Computed values

Q: What does r2SCAN give for the MoNbW₄ (010) surface (Amm2) (7.9 Å slab)?
A: The average nearest-neighbor distance is 2.552 Å, the film thickness t from the outermost nuclear positions is 6.369 Å and the shortest nearest-neighbor distance is 2.445 Å.

Task: estimate the HSE06 result for a substitutional Lu impurity at the Nb site in L10 IrNb (with 12.5% lutetium).
Answer: density of electronic states g(E) within roughly 0.4 eV on either side of the Fermi level 0.542 states/eV per atom

Q: What does PBEsol+D3 give for the BrCuI₂ (010) surface (P2₁/m) (11.9 Å slab) (remark: doubtful: it includes the strain energy of another functional's geometry)?
A: The surface formation energy is 0.43 J m-2.

Q: What does PBEsol give for BaSrPdAl (R3m)?
A: The density of electronic states g(E) within roughly 0.4 eV on either side of the Fermi level is 0.902 states/eV per atom.

Q: What does rev-vdW-DF2 give for ordered W₀.₅Mo₀.₅Te₂ (Pmn2₁)?
A: The density of electronic states g(E) within roughly 0.4 eV on either side of the Fermi level is 0.318 states/eV per atom.

Q: What does LDA give for CoMgRuV (F4̄3m) (remark: doubtful: the average over energy may be far from the value at the Fermi level itself, and can even change the other way)?
A: The density of electronic states g(E) within roughly 0.4 eV on either side of the Fermi level is 0.544 states/eV per atom.

Q: What does r2SCAN give for Au₂GaSrZn (I4̄m2)?
A: The cell length a is 4.369 Å and the lattice constant c is 11.29 Å.

Task: estimate the HSE06 result for Al₈Pd₇Si (Cmmm) (intermediate defect pair) (remark: doubtful: it includes the strain energy of another functional's geometry).
Answer: pair interaction energy E_int (negative values indicate attraction) 0.612 eV

Q: What does DSH give for Ba₂BiO₆Sc (Fm3̄m)?
A: The computed width of the largest electronic gap close to EF is 4.899 eV and the computed energy gap between occupied and unoccupied states is 4.899 eV.

Task: estimate the GAM result for Ba₂Pt₃Si₄Zn (P4̄m2).
Answer: density of electronic states g(E) within roughly 0.4 eV on either side of the Fermi level 0.456 states/eV per atom

Task: estimate the PBEsol result for the O₄SnZr (100) surface (I4̄m2) (9.9 Å slab).
Answer: IP 6.55 eV

Task: estimate the PBEsol+D3 result for the Be₂CdSe₃ (010) surface (Fdd2) (11.6 Å slab) (remark: doubtful: it includes the strain energy of another functional's geometry).
Answer: surface formation energy 0.75 J m-2

Task: estimate the MACE-MPA-0 (machine-learned potential) result for a sheet of TaNi2Te3 (P21/m) (1 layer) (remark: doubtful: it includes the strain energy of another functional's geometry).
Answer: formation energy -0.38 eV atom⁻¹

Task: estimate the PBEsol+U result for UPO4Cl (Cmcm).
Answer: highest spin moment of any atom 2.020 Bohr magnetons

Q: What does rMS-RPBEl give for a substitutional W impurity at the Am site in AmCO₅Rb (P6₃/mmc) (1 out of 6) (remark: doubtful)?
A: The density of electronic states g(E) within roughly 0.4 eV on either side of the Fermi level is 0.377 states/eV per atom and the spin polarization near the Fermi level is 99.96 %.

Task: estimate the PBEsol result for a neutral As vacancy (next to 4 B) in InB5P3As3 (Cm) (36-atom cell, from the pure elements).
Answer: E_form 4.01 eV

Q: What does PBEsol give for the B1 neptunium antimonide (001) surface (18.4 Å slab)?
A: The WF is 4.15 eV.

Q: What does r2SCAN give for Al substituting for Pb (site 1 of 4) in Pb7S5Se2 (P-1) (1 in 14)?
A: The cell length a is 4.240 Å, the b is 9.518 Å, the lattice constant c is 10.46 Å, the average nearest-neighbor distance at the 6-coordinate dopant site is 2.760 Å and the relative variation of the volume per atom is -0.688 %.

Q: What does r2SCAN give for RbSrCl3 (Pnma)?
A: The V/N is 33.5 Å³/atom.

Q: What does r²SCAN+SOC give for the PtTi (110) surface (P4/mmm) (13.8 Å slab)?
A: The density of electronic states g(E) within roughly 0.2 eV on either side of the Fermi level is 1.208 states/eV per atom.

Task: estimate the r2SCAN result for a substitutional W impurity at the Ti site in LiNbO3-type zinc metatitanate (R3c) (1 out of 8).
Answer: ΔE_sub 4.86 eV

Q: What does PBEsol give for Pb substituting for Ga in LaCu2Ga3 (P6/mmm) (1 in 18)?
A: The ΔE_sub is 1.23 eV.

Task: estimate the PET-MAD-S 1.6 (machine-learned potential) result for Ru₂VZn (P4/mmm).
Answer: c44 68.90 GPa and ν (Hill average) 0.317

Q: What does HSE06 give for the Ga₂RhSr₆ (101̄0) surface (P6̄2m) (7.6 Å slab)?
A: The computed E_gap is 0.00 eV.

Q: What does PBEsol give for Fe₃GaTa₂ (P6₃/mmc)?
A: The incompressibility is 232 GPa.

Q: What does PET-OMat-S (machine-learned potential) give for the CaHfNi₂ (110) surface (P4/mmm) (4.5 Å slab)?
A: The surface formation energy is 0.95 J m-2.

Task: estimate the r²SCAN+SOC result for Ga substituting for Zn in Mg5Zn (R32) (1 in 8).
Answer: density of electronic states g(E) within roughly 0.4 eV on either side of the Fermi level 0.314 states/eV per atom

Task: estimate the PBEsol result for a neutral vacant Sr site in Au₂Pd₃Sr (P6/mmm) (36-site supercell).
Answer: density of electronic states g(E) within roughly 0.4 eV on either side of the Fermi level 0.657 states/eV per atom

Q: What does rVV10 give for a neutral S vacancy (site 1 of 6) in Ge3Bi2S6 (R3m) (33-atom cell, from the pure elements)?
A: The E_form is 2.10 eV.

Q: What does PBEsol give for CdMg₃O₈Sn₂ (Pm)?
A: The orientationally averaged electronic relative permittivity εr,∞ is 4.031 and the static refractive index n(0) averaged over directions is 2.008.

Q: What does r2SCAN give for a neutral Pd vacancy (site 4 of 5) in Pd14InSb (P4/mmm) (32-atom cell, from the pure elements)?
A: The E_form is 1.53 eV.

Q: What does HSE06 give for a substitutional As impurity at the Se site (site 1 of 4) in Pb₇S₃Se₄ (Cm) (1 out of 12) (remark: doubtful: it includes the strain energy of another functional's geometry)?
A: The ΔE_sub is 1.86 eV.